## tetragonal Be2GeSe4 (space group I-4)
r2SCAN+rVV10 results
B_0: 59 GPa

## orthorhombic iron orthoniobate (FeNbO4) (space group Pmmn)
r2SCAN+U results
B_0: 214 GPa